First-principles data

At the HSE06 level, a defect pair of tin-site gallium and tin-site gallium (Ga_Sn–Ga_Sn) in cassiterite (SnO₂) (charge -1, spin 1/2, about Cs symmetry, nucleus: Sn with 6 O at 2.05 to 2.09 Å, 3.76 Å from the atom with the most spin) (remark: the isotropic part lacks core polarization) shows an isotropic ¹¹⁹Sn hyperfine coupling constant A_iso of 10.1 MHz and a ¹¹⁹Sn dipolar hyperfine coupling T (A∥ = a_iso + 2T) of -0.44 MHz.